| formula | symmetry | system | method | remark | κ_L (300 K, defect IFC perturbation only) [W m⁻¹ K⁻¹] |
|---|---|---|---|---|---|
| 4H-silicon carbide | P63mc | Pt-for-C substitution, 4H, C(k) site, q = +2, defect concentration 1×10²⁰ cm⁻³, free-carrier scattering neglected, directionally averaged | PBEsol (partly with r²SCAN force constants) + T-matrix and Boltzmann transport | the same calculation in r2SCAN missed its lab check on dopants that give free carriers; the defect's scattering is probably a little low; from a small supercell, whose images affect the defect strongly | 205 |